| Crystal | Symmetry | experimental value | Functional | Result |
|---|---|---|---|---|
| galena (lead sulfide) | Fm-3m | density = 7.6 g/cm³ (galena), cohesive energy = 135.9 kcal/mol (NaCl type) | r²SCAN | crystal density 7.45 g/cm^3; ΔE vs. competing phases -366 meV per atom; energy of cohesion 3.54 eV atom⁻¹ |
| ScTi3N4 | Cmmm | - | r²SCAN | volume 9.9 Å³/atom |
| MgGa2SnN4 | I-42m | - | G₀W₀@r2SCAN (with r2SCAN's spin-orbit coupling added) | computed direct QP gap (G₀W₀+SOC) 2.61 eV; lowest direct bandgap relative to the fundamental bandgap (one-shot GW with spin-orbit interaction) 0.00 eV |
| Li5GaF8 | Cmmm | - | HSE06 | computed energy band gap 9.34 eV |
| Mg2Al2SiO5(OH)4 | P2_1 | Mg2Al2SiO5(OH)4 (amesite): density = 2.77 g/cm³ | derived from the RPA on the volume (on r2SCAN's orbitals) | density calculated in the random-phase approximation 2.694 g/cm^3 |
| NdSmMn4Ge4 | P4/mmm | - | r²SCAN | formation enthalpy -0.63 eV atom⁻¹ |
| BaMnSe3 | C2/c | - | r2SCAN+rVV10 | formation enthalpy -1.36 eV atom⁻¹ |
| MgAl2GeN4 | Pmn21 | - | HSE06 | computed lowest direct bandgap 4.87 eV; crystal density 3.90 g/cm^3; ΔE vs. competing phases 6 meV per atom |
| MgCd3Te4 | Amm2 | - | r2SCAN+rVV10 | volume 34.3 Å³/atom |
| GdZnGa | P6_3/mmc | - | r²SCAN | formation enthalpy -0.61 eV atom⁻¹ |
| La4AsTe3 | Cmmm | - | r2SCAN+rVV10 | formation enthalpy -1.87 eV atom⁻¹ |
| Cu2SiS3 | Cmc2_1 | - | r2SCAN+rVV10 | modulus of rigidity (G) 40 GPa; E-modulus 104 GPa |